Calculated properties

* (001)-oriented polar orthorhombic Hf₀.₅Zr₀.₅O₂ (space group Pca2_1) between short-circuited (110)-oriented tungsten electrodes, thickness 8 cation planes, ordered alloy, bcc W electrodes strained onto the film, abrupt single-domain, P with respect to cubic fluorite, top interface with its first electrode layer replaced by Ta, P directed away from the top: r2SCAN+rVV10 (remark: not checked against measurements) out-of-plane electric field E_film (negative if opposed to the polarization P) 3.8 MV/cm
* (001)-oriented polar orthorhombic Hf₀.₅Zr₀.₅O₂ (space group Pca2_1) between short-circuited (110)-oriented molybdenum electrodes, 8 cation planes thick, ordered alloy, bcc Mo strained to fit the film, abrupt single-domain model, polarization counted from cubic fluorite, with W in place of all the outermost cations and 1 O added for each outermost cation at its top interface, polarized toward the top interface: TASK on r2SCAN+rVV10 geometries (remark: not checked against measurements) out-of-plane electric field E_film (negative if opposed to the polarization P) 0.5 MV/cm